Simulation summary

Formula & Symmetry & Method & Lattice constant a [angstrom] & Unit-cell edge length b [angstrom] & Unit-cell parameter c [angstrom] & ρ$_{calc}$ [g cm⁻³] & Mean distance to the closest neighbouring atom [angstrom] & Interaxial angle β in the conventional cell [deg] \\
\hline
K2CaSnO4 & P2/m & r²SCAN & 5.836 & 3.333 & 6.429 & 4.195 & 2.286 & 107.7 \\